First-principles data

Compound, Symmetry, System, lab value, Theory, Remark, Magnetic moment per atom [μB per atom]
hexagonal NbFeB, P-62m, -, -, DFT (LDA), doubtful, 0.00
tetragonal Mn2Fe3PdNi4, P4mm, -, -, DFT-PBE, -, 1.84
tetragonal Ni6GaAl, P4/mmm, -, -, DFT-PBE, -, 0.14
Sm2YCdZn4, R-3m, -, -, DFT (LDA), -, 1.50
trigonal GdScO3 (gadolinium scandate), P3m1, -, -, LAK, -, 1.40
hexagonal CoCu, P-6m2, "+2.25% (10-10) biaxial strain, out-of-plane dimension fixed", -, DFT (LDA), -, 0.75
Cu2MnSn, Cmcm, -0.75% biaxial strain in the (100) plane, unstrained Cu2MnSn (Fm-3m): saturation moment per atom = 1.02 μB (printed as average moment per Mn atom), optB88-vdW, -, 0.86
rhombohedral RuCo3Si4, R3, "+3% (0001) biaxial strain, out-of-plane dimension fixed", -, DFT-PBE, -, 0.12